Calculated properties

Crystal  Symmetry  Case  Functional  Result
Al1 Bi2 O6 Ru1  Fm-3m  at 4 GPa  DFT (LDA)  DOS near EF (about ±0.2 eV) 0.446 states/eV per atom
Ti4CN3  Pm-3m  -0.5% uniaxial strain along [110]  PET-OMat-S (machine-learned potential)  mean atomic volume 9.7 Å³ per atom
Se1 Te1 V1  R3m  -  optB88-vdW  net magnetization 0.28 Bohr magnetons per atom
Er2 Ga1 Ge11 V12  P-6m2  -  DFT-PBE  ΔHf -0.42 eV/atom